crystal & space group & system & method & remark & result \\
\hline
R3m phase of InGaZnO$_4$ with hafnium impurities occupying 6.25% of the zinc lattice sites (7.7×10²⁰ per cm³) & - & Ga and Zn ordered into separate layers, periodic impurities in the neutral charge state, lattice vectors from r2SCAN before doping, SOC off & TASK on r²SCAN geometries & the same calculation in HSE06 missed its lab check & calculated Δ(E$_C$ − E$_V$) of the pristine host with the same density n of jellium-compensated electrons -0.039 eV; optical gap widening in a charged cell of the undoped host with as many extra electrons and a uniform positive background 1.337 eV; conductivity effective mass of the undoped host with an equal electron concentration in jellium 0.503 mₑ; bare plasma frequency ω$_p$ of the dopant-free host with equally many electrons in jellium 2.05 eV \\
P in place of one Si atom in the top plane of the Si/Ti-terminated C54-TiSi2(131) surface & - & lattice parameters a < b < c & RPBE on rescaled rev-vdW-DF2 geometries & the same calculation in rev-vdW-DF2 missed its lab check on pure metals & substitutional impurity formation energy (μ_P set by gaseous PH$_3$ minus 3/2 H$_2$, μ_Si by bulk solid Si) -0.73 eV; E$_{seg}$ (vs. equivalent site 4.6 Å deep, negative when this site is preferred) -0.48 eV \\
Ru & P63/mmc & free-standing 0.94 nm diameter [2-1-10] nanowire, 14 atoms per repeat & r2SCAN meta-GGA & magnetic here, unlike the bulk, perhaps spuriously & mean bond-length relaxation (d$_{relaxed}$ − d$_{ideal}$)/d$_{ideal}$ from the ideal cut -1.8 %; maximum wire width measured from nucleus to nucleus 8.7 Å \\
AlN(0001) with a mixed 3:1 NH$_2$:NH$_3$ termination, one group on every top Al atom & - & reaction Ru(acac)2(CO)2 → Ru(acac)2(CO)* + CO (Ru(acac)2(CO)2 = bis(acetylacetonato)dicarbonylruthenium), lateral cell area: 1.00 nm² & rev-vdW-DF2//r²SCAN+rVV10 & r2SCAN+rVV10 missed its lab check on barriers; the polar slab has an unscreened field & TS energy relative to separated reactants 1.48 eV \\
amorphous oxide with a metal composition of In:Ga:Zn = 3:2:1 & - & Zn atom (bonded to 4 O; to 5 O without the defect; 3.18 Å from the defect) at an O vacancy holding two H (charge +2; as one H on metal and a hydroxyl; the missing O was bonded to 2 In and 1 Zn; nearest metals In at 1.9 Å, Zn at 2.3 Å, In at 2.6 Å, Ga at 2.9 Å and Ga at 3.3 Å) & r2SCAN meta-GGA & not checked against measurements; a learned potential made the glass; without the cell's charged background, about 0.2 eV higher per unit of positive charge; with the core hole its sign may differ & Zn 1s XPS binding energy shift (initial-state approximation) referenced to the mean of all Zn sites in the defect-free film -0.31 eV; Zn 1s BE shift (initial state only, same atom, defective minus pristine) 0.42 eV \\
W_2 on single-layer WSe$_2$ & - & most stable cluster geometry obtained, surface reaction not included & rev-vdW-DF2 & the same calculation in r2SCAN+rVV10 missed its lab check; rests on an intact structure that is metastable against reacting with the surface & E$_b$/n relative to isolated adatoms (positive = attractive) 2.08 eV; detachment energy of one atom to an isolated adatom 4.16 eV; per-atom energy with the bulk metal as zero 5.32 eV; mean adsorption energy per atom relative to free atoms (positive = exothermic) 3.41 eV \\
amorphous In-Ga-O with In:Ga = 1:5 & - & Ga atom (neighbours O at 1.81, 1.84, 1.85 and 1.86 Å; nearest metal Ga at 2.84 Å; 2.88 Å from the defect) at interstitial H (charge 0; as unbonded H; nearest metals Ga at 2.2 Å, Ga at 2.9 Å, Ga at 3.0 Å, Ga at 3.1 Å and Ga at 3.1 Å) & HSE06 on r²SCAN geometries & a learned potential made the glass; this method's Ga and In couplings were 30 to 70% too small in two measured radicals; the isotropic part lacks core polarization; this form is never the stable one in HSE06 & a$_{iso}$ for ⁶⁹Ga -14.8 MHz; smallest-magnitude principal value of the ⁶⁹Ga hyperfine tensor -13.9 MHz; gallium-69 principal hyperfine parameter A of intermediate magnitude -15.1 MHz; largest-magnitude principal value of the ⁶⁹Ga hyperfine tensor -15.3 MHz \\
copper dialuminide & I4/mcm & free-standing (110) slab, 1.41 nm thick,, 13 atomic planes thick, aluminum outermost on each side, initially 1.35 Å from the aluminum plane beneath, conduction along [001] at 300 K & r2SCAN meta-GGA & not checked against measurements & width-normalized ballistic conductance at ΔE$_F$ = -0.2 eV 13.5 G₀/nm; width-normalized ballistic conductance at ΔE$_F$ = -0.1 eV 13.5 G₀/nm; width-normalized ballistic conductance at ΔE$_F$ = +0.1 eV 14.7 G₀/nm; width-normalized ballistic conductance at ΔE$_F$ = +0.2 eV 13.8 G₀/nm \\